alpha-quartz SiO2 [P3221], interstitial Cu, in its lowest form at each charge | HSE06 (remark: a doubtful state; not checked against measurements) | transition level (+/−) above E$_{v}$ 5.76 eV | dε(+1/-1)/dP, referenced to the VBM 97 meV/GPa | rate of change with pressure of E$_{C}$ − E$_{T}$ for the (+1/-1) level 8 meV/GPa
coplanar F_S–V_S defect pair in 2D 2H-MoS$_{2}$ (free-standing monolayer) | rev-vdW-DF2 (remark: such values missed their lab check) | donor level (+/0) above E$_{v}$ 0.64 eV | donor level (+/0) below E$_{c}$ 1.08 eV | defect level ε(+1/0) with respect to the vacuum level -5.52 eV | acceptor level (0/−) above E$_{v}$ 1.69 eV | acceptor level (0/−) below E$_{c}$ 0.04 eV | defect level ε(0/-1) with respect to the vacuum level -4.47 eV
gallium nitride (GaN), H interstitial defect, total magnetic moment 1 μB for q = 0 and 0 μB for q = -1 | HSE06 (remark: one charge is never the lowest (negative U)) | acceptor level (0/−) above E$_{v}$ 2.01 eV | acceptor level (0/−) below E$_{c}$ 1.20 eV
HfO2 [Pca21], interstitial Ni | HSE06 (remark: a lower state may be missing; less sure for a partly filled d or f shell; a charge may not be stable; the carriers may be the host's own; the host's gap may be too narrow; this method missed its lab check) | transition level (4+/3+) above E$_{v}$ 0.28 eV | transition level (4+/3+) below E$_{c}$ 5.79 eV
silicon (Si), Ag interstitial defect | DD-RSH-CAM + a hydrogenic model with r2SCAN's band mass (remark: a lower state may be missing; less sure for a partly filled d or f shell; this method missed its lab check) | donor level (+/0) above E$_{v}$ 1.06 eV | donor level (+/0) below E$_{c}$ 0.03 eV
t-zirconia, Ru interstitial defect | HSE06 (remark: a lower state may be missing; less sure for a partly filled d or f shell; the host's gap may be too narrow; this method missed its lab check) | triple donor level (3+/2+) above E$_{v}$ 2.22 eV | triple donor level (3+/2+) below E$_{c}$ 3.51 eV | transition level (2+/0) above E$_{v}$ 4.36 eV | transition level (2+/0) below E$_{c}$ 1.38 eV
Ta on W's site in free-standing monolayer WSSe (Janus 2H) | HSE06 (remark: such values missed their lab check) | acceptor level (0/−) above E$_{v}$ 0.61 eV | acceptor level (0/−) below E$_{c}$ 1.63 eV | defect level ε(0/-1) with respect to the vacuum level -5.21 eV
cubic diamond (carbon), Al interstitial defect | r2SCAN with HSE06 band edges (remark: a lower state may be missing; not converged with the cell's size; the host's gap may be too narrow) | acceptor level (0/−) above E$_{v}$ 2.56 eV | acceptor level (0/−) below E$_{c}$ 2.73 eV | double acceptor level (−/2−) above E$_{v}$ 4.57 eV | double acceptor level (−/2−) below E$_{c}$ 0.73 eV
IGZO (InGaZnO$_{4}$) [P2/m], defect pair of a H interstitial defect and a F interstitial defect, cation-ordered cell, M = 1 μB at charge +1, M = 0 μB at charge 0 | HISS (remark: the same atoms are lower as another defect; this method missed its lab check) | donor level (+/0) above E$_{v}$ 1.02 eV | donor level (+/0) below E$_{c}$ 3.03 eV
ordered Hf$_{0.5}$Zr$_{0.5}$O$_{2}$ [P2$_{1}$], Ta substituting for Hf, ordered phase of the alloy | DD-RSH-CAM (remark: spin-orbit coupling matters here, and is left out; less sure for a partly filled d or f shell; this method missed its lab check) | donor level (+/0) above E$_{v}$ 5.29 eV | donor level (+/0) below E$_{c}$ 1.45 eV
an extra Cu atom in amorphous GeSe, mean over cells' lowest sites | r2SCAN+rVV10 on r2SCAN geometries (remark: not checked against measurements; a learned potential made the glass) | transition level (+/−) above E$_{v}$ 0.45 eV
C substituting for Se beside an empty Se site in the other Se sublayer of an unsupported 2H-WSe$_{2}$ monolayer | r2SCAN+rVV10 (remark: such values missed their lab check) | donor level (+/0) above E$_{v}$ -0.28 eV | donor level (+/0) below E$_{c}$ 1.98 eV | defect level ε(+1/0) with respect to the vacuum level -5.63 eV | acceptor level (0/−) above E$_{v}$ 1.47 eV | acceptor level (0/−) below E$_{c}$ 0.24 eV | defect level ε(0/-1) with respect to the vacuum level -3.88 eV
O-site N dopant in amorphous InGaZnO (In/Ga/Zn = 2/1/2), original O-site coordination: 1 Ga + 3 In at 1.82, 2.17, 2.27 and 2.31 Å, respectively | r2SCAN (remark: a learned potential made the glass; not checked against measurements, and a related check on crystals missed; one site in one model) | transition level (+/−) above E$_{v}$ 0.21 eV
wurtzite AlN [P63mc], Mo on Al's site, in its lowest form at each charge | r2SCAN (remark: the spin is unsure; not checked against measurements) | donor level (+/0) above E$_{v}$ 3.31 eV | dε(+1/0)/dP, referenced to the VBM 0 meV/GPa | rate of change with pressure of E$_{C}$ − E$_{T}$ for the (+1/0) level 42 meV/GPa
zinc selenide (ZnSe), As substituting for Zn | DD-RSH-CAM (remark: a charge may not be stable) | triple donor level (3+/2+) above E$_{v}$ 0.08 eV | triple donor level (3+/2+) below E$_{c}$ 3.00 eV
4H-SiC [P63mc], F on C's site next to a vacancy of Si, on the hexagonal site of Si and the quasi-cubic site of C, net spin 1 μB at charge -2 and 0 μB at charge -3, in a metastable form at charge -3 | r2SCAN (remark: this method missed its lab check) | triple acceptor level (2−/3−) above E$_{v}$ 2.50 eV | triple acceptor level (2−/3−) below E$_{c}$ 0.10 eV
monoclinic arsenic telluride, Si substituting for As, at the 4i position with 6 Te nearest neighbours at 2.87 Å on average | G0W0 from r2SCAN + r2SCAN+rVV10 relaxation energies (remark: spin-orbit coupling matters here, and is left out; a charge may not be stable; not converged with the cell's size; not checked against measurements) | donor level (+/0) above E$_{v}$ 0.39 eV | acceptor level (0/−) above E$_{v}$ 0.42 eV
B-tantalum pentoxide, C substituting for O, 8f Wyckoff site, 2 Ta neighbours, mean distance 1.92 Å | DD-RSH-CAM (remark: an unsure finite-size correction) | transition level (6+/4+) above E$_{v}$ 3.58 eV | transition level (6+/4+) below E$_{c}$ 2.07 eV
magnesium oxide (MgO), Ti substituting for Mg | HSE06 (remark: less sure for a partly filled d or f shell; the host's gap may be too narrow; this method missed its lab check) | double donor level (2+/+) above E$_{v}$ 3.06 eV | double donor level (2+/+) below E$_{c}$ 3.48 eV | donor level (+/0) above E$_{v}$ 4.94 eV | donor level (+/0) below E$_{c}$ 1.60 eV
β-silicon nitride, Rh substituting for Si, total magnetic moment 0 μB for q = -3 and 1 μB for q = -4 | HSE06 (remark: one charge is never the lowest (negative U); the spin is unsure; an unsure charge correction) | transition level (3−/4−) above E$_{v}$ 4.68 eV | transition level (3−/4−) below E$_{c}$ 1.09 eV
C-type yttrium oxide, N interstitial defect | DD-RSH-CAM (remark: a lower state may be missing; the host's gap may be too wide; this method missed its lab check) | triple donor level (3+/2+) above E$_{v}$ 1.71 eV | triple donor level (3+/2+) below E$_{c}$ 5.38 eV | acceptor level (0/−) above E$_{v}$ 4.21 eV | acceptor level (0/−) below E$_{c}$ 2.87 eV
Pd substituting for W in free-standing monolayer 2H-WS$_{2}$ | r2SCAN+rVV10 + spin-orbit coupling (remark: such values missed their lab check) | donor level (+/0) above E$_{v}$ 0.09 eV | donor level (+/0) below E$_{c}$ 1.62 eV | defect level ε(+1/0) with respect to the vacuum level -5.63 eV | acceptor level (0/−) above E$_{v}$ 1.21 eV | acceptor level (0/−) below E$_{c}$ 0.50 eV | defect level ε(0/-1) with respect to the vacuum level -4.51 eV
alpha-Ga2O3 [R-3c], Si on O's site | HSE06 (remark: the host's gap may be too narrow) | transition level (4+/2+) above E$_{v}$ 3.73 eV | transition level (4+/2+) below E$_{c}$ 0.91 eV
indium arsenide (InAs), K interstitial defect | r2SCAN+rVV10 with HSE06 band edges + a hydrogenic model with r2SCAN's band mass (remark: a lower state may be missing; spin-orbit coupling matters here, and is left out; this method missed its lab check) | donor level (+/0) above E$_{v}$ 0.42 eV | donor level (+/0) below E$_{c}$ 0.00 eV